First-principles data

4H-SiC (P63mc), S substituting for Si, 4H polytype, charge 0, Cs symmetry, local vibrational mode: the 2nd highest of 4 found about its light atoms, mostly of atoms other than the defect's S, in a phonon gap
functional: r2SCAN
remark: its lab check passed, but had no case like this
harmonic isotope shift for ³²S → ³⁴S at the S atom of the defect: -1.9 cm^-1